Task: estimate the PBE+D3(BJ) result for 3R-tungsten disulphide (uniaxially strained by -1.6% along [11-20]).
Answer: lattice constant a 3.152 Å, lattice constant c 18.16 Å, density 7.981 g/cm³, mean distance to the nearest neighbour 2.399 Å, shortest distance from W to its first shell of neighbours 2.399 Å and longest distance from W to its first shell of neighbours 2.412 Å
Measurements on unstrained WS2 (3R, R3m) find a = 3.149, c = 18.434 Å and a density of 7.73 g/cm³.

Task: estimate the PBE+D3(BJ) result for monoclinic ordered WS1.5Se0.5 in Cm ((100) plane strained biaxially by +2%).
Answer: lattice constant a 12.29 Å, lattice constant b 3.251 Å, lattice constant c 5.626 Å, density 8.110 g/cm³, mean distance to the nearest neighbour 2.440 Å and shortest distance from S to its first shell of neighbours 2.415 Å

Task: estimate the PBE+U result for Mn3Co4AgO12 in Im-3.
Answer: lattice constant a 7.340 Å

Task: estimate the PBE result for Co2GeSi in P4/mmm (at 8 GPa).
Answer: lattice constant a 2.724 Å, lattice constant c 6.040 Å, density 8.096 g/cm³, mean distance to the nearest neighbour 2.403 Å and mean distance from the Co site to its 14 nearest neighbours 2.610 Å